DFT results

compound & symmetry & method & remark & energy of mixing from GaB4P4Sb and GaB4As4Sb in the I-4 structure [meV/atom] \\
\hline
GaB₄As₂P₂Sb & P1 & B3LYP & doubtful: it includes the strain energy of another functional's geometry & 3.867 \\